compound	space group	system	method	net magnetic moment μ [μB per atom]
tetragonal samarium platinum germanide SmPt₂Ge₂	P4/nmm	-	r2SCAN	1.14
tetragonal intermetallic NiFe	I4₁/amd	(101) slab, slab thickness = 12.5 Å	rev-vdW-DF2	1.70
hexagonal intermetallic CeGa₂	P6/mmm	(112̄0) slab, slab thickness = 4.2 Å	r2SCAN	0.47
tetragonal scandium iron arsenide ScFe₄As₂	P4₂/mnm	-	PBEsol	0.56